Simulation summary

fluorinated α-Al2O3 (0001) with terminal and bridging F coverages of 5.1 and 5.1 nm⁻², recoil ejection of AlF2 from the surface, AlF2 incl. shared ligands, outward surface-normal kick, 2 Al-O, 2 F-Al surface bonds, Al 1.61 Å below the top atom, 1.37 nm² cell, 0 K by RPBE on r2SCAN geometries (remark: not checked against measurements) => frozen-atom removal energy (to take neutral AlF2 far away with every atom frozen) 9.08 eV